Calculated properties

We ran optB88-vdW//rev-vdW-DF2 on adsorbed SiH3 on Mo(110) with preadsorbed O at 8.0 atoms/nm² (1.12 nm² cell) (remark: the same calculation in rev-vdW-DF2 missed its lab check on clean surfaces; the layer rearranges into a higher form than its reference, and a lower one may exist; an adsorbed state may be short-lived) and found that its formation energy (against SiH4(g) and H2(g)) is -1.05 eV and its change in adsorption energy from the clean surface (positive if weaker) is 0.91 eV.

When the gas-phase reaction Al2(CH3)4Cl2 → 2 Al(CH3)2Cl is calculated with RPBE//PBE0-D3(BJ) (remark: not checked against measurements), the dissociation enthalpy at 298 K is 83.7 kJ/mol.

We ran DFT-PBEsol on (Be, Ge)-codoped w-AlN with Be on 16.7% and Ge on 16.7% of cation sites (stress-free, one quasi-random Al32Be8Ge8N48 cell) (remark: the same calculation in HSE06 missed its lab check) and found that its calculated band gap (counting any defect levels) is 2.83 eV.

When the gas-phase dissociation BCl(OtBu) → B(OtBu) + Cl is calculated with B2GP-PLYP-D3(BJ)//ωB97X-D3(BJ) (remark: not checked against measurements), the bond dissociation energy at 0 K is 3.13 eV.

When the aluminum–vacancy pair moving on the tungsten sublattice in bcc W (path: the lowest for long-range travel) is calculated with DFT-r2SCAN, the migration barrier is 2.12 eV.

When the etch step (*Si)SiCl3 + Cl(g) → *Si• + SiCl4(g) (Cl• breaking the last Si-Si back bond; once the site has reacted with 2 Cl2) on Si0.5Ge0.5(100)(2×1) with one Cl per dimer atom (1.22 nm² cell) is calculated with RPBE//r2SCAN+rVV10 (remark: r2SCAN+rVV10 missed its lab check on barriers; includes the strain of a crowded layer; one random arrangement of the alloy; other bonds change too; semilocal DFT tends to lower or remove radicals' barriers), the reverse barrier (from the adsorbed products) is 5.86 eV.

When a carbon–vacancy defect pair (C_B–V_B) in cubic BN (in its lowest form at each charge) is calculated with DFT-HSE06 (remark: not checked against measurements), the lowest principal value of the elastic dipole (positive if it expands the crystal) (charge -1, Fermi level at the valence band top) is -5.5 eV, the middle principal value of the elastic dipole (positive if it expands the crystal) (charge -1, Fermi level at the valence band top) is 3.2 eV and the highest principal value of the elastic dipole (positive if it expands the crystal) (charge -1, Fermi level at the valence band top) is 4.9 eV.

We ran PBE0-D3(BJ) on gaseous GeH3(tBu) and found that its Ge-H distance (centre to ligand) is 1.533 Å, its Ge-C distance (centre to ligand) is 1.972 Å, its intrinsic atomic orbital charge on the central Ge is 0.45 e and its Bader charge on the central Ge is 1.40 e.

When HfCl4 adsorbed on a full inhibitor layer of aniline (bound by aniline → C6H6N* + ½ H2; 2.0 per nm²) on clean (0001) facet of Co (1.47 nm² cell) is calculated with r2SCAN+rVV10 (remark: the inhibitors move aside, over an unknown barrier), the shortest distance from the molecule's Hf to the surface's Co is 2.81 Å, the shortest distance from the molecule's Hf to an inhibitor's N is 2.13 Å, the height of the precursor's Hf above the undisturbed layer's top heavy atom is 0.5 Å and the net Bader charge of the adsorbed molecule is -0.34 e.

When the ligand transfer F* + AlCl(CH3)2 → Cl* + AlF(CH3)2, which hands Cl to a top Zr atom (originally bonded to 5 F and 3 O) on fluorinated (-111) surface of monoclinic ZrO2 with 18.0 F atoms per nm² (1.33 nm² cell) is calculated with transition-state theory on HSE06-D3(BJ)//r2SCAN+rVV10 (remark: r2SCAN+rVV10 missed its lab check on barriers; a higher saddle may lie on the way; the barrier may be largely the molecule's release from another site; the products lie above the transition state; the starting site has a lower form; the surface is metastable, as it has a lower form), the log10 of the rate constant of crossing the barrier in s⁻¹ (from the adsorbed state, 150 °C) is 2.7, the log10 of the rate constant of crossing the barrier in s⁻¹ (from the adsorbed state, 250 °C) is 4.7 and the log10 of the rate constant of crossing the barrier in s⁻¹ (from the adsorbed state, 350 °C) is 6.0.

When the formation of RhH(SiH2Cl)Cl(CO)3 from RhH(CO)3 and SiH2Cl2 by gas-phase oxidative addition is calculated with ωB97X-D3(BJ), the Hirshfeld charge on the Rh in the product is 0.22 e.

We ran transition-state theory with Eckart tunneling on PW6B95-D3(BJ)//ωB97X-D3(BJ) on the formation of MoH(OH)(CO)5 from Mo(CO)5 and H2O by gas-phase oxidative addition (remark: the same calculation in ωB97M-V missed its lab check on rates; may be far slower at low pressure) and found that its log10 of the rate constant in cm³ molecule⁻¹ s⁻¹ (100 °C, high-pressure limit) is -28.7, its log10 of the rate constant in cm³ molecule⁻¹ s⁻¹ (200 °C, high-pressure limit) is -25.4, its log10 of the rate constant in cm³ molecule⁻¹ s⁻¹ (300 °C, high-pressure limit) is -23.1 and its log10 of the rate constant in cm³ molecule⁻¹ s⁻¹ (400 °C, high-pressure limit) is -21.5.

When gaseous AlCl(OMe) (name: chloro(methoxo)aluminium) is calculated with r2SCAN-D4//ωB97X-D3(BJ) (remark: not checked against measurements), the vertical ionization energy is 8.71 eV, the adiabatic ionization energy is 7.46 eV, the vertical electron affinity is 1.27 eV, the adiabatic electron affinity is 1.74 eV and the anion vertical detachment energy is 2.22 eV.

We ran PBEsol ΔSCF on r2SCAN+rVV10 geometries on a surface Ru atom (bonded to O and 9 Ru, and to 2 C of the adsorbate; 1.0 Å below the adsorbate-free surface's top heavy atom) beside intact adsorbed 3-hexyne on (0001) face of ruthenium with 25% of its hcp hollows filled by oxygen in a 2×2 superstructure (coverage 0.99 per nm²) (remark: its lab check passed, but had no case like this) and found that its core-level Ru 3d5/2 binding energy (from the Fermi level, calibrated to one measured line) is 280.25 eV and its core-level Ru 3d5/2 binding-energy shift (relative to the substrate's own line) is 0.25 eV.

We ran LAK on r2SCAN geometries on an O atom (bonded to 1 In and 2 Ga; to 2 In and 2 Ga without the defect; 3.77 Å from the defect) at interstitial H (charge +1; as a hydroxyl; nearest metals Ga at 2.3 Å, Zn at 2.6 Å, Ga at 2.9 Å, In at 3.1 Å and Ga at 3.2 Å) in amorphous In-Ga-Zn oxide (In:Ga:Zn = 2:2:1) (remark: such values missed their lab check; a learned potential made the glass; includes a lasting rearrangement of the glass) and found that its quadrupole coupling C_Q of ¹⁷O is 3.89 MHz.

When Ga2O3 in No. 12 (β-gallia-type structure, axes b < c < a, β = 104°, in tension along [101], other stresses relaxed) is calculated with DFT-PBEsol, the true tensile stress (at 1% tensile strain) is 1.23 GPa, the true tensile stress (at 2.5% tensile strain) is 3.15 GPa, the true tensile stress (at 5% tensile strain) is 6.24 GPa, the true tensile stress (at 7.5% tensile strain) is 9.05 GPa, the true tensile stress (at 10% tensile strain) is 11.3 GPa and the true tensile stress (at 11.3% tensile strain) is 11.8 GPa.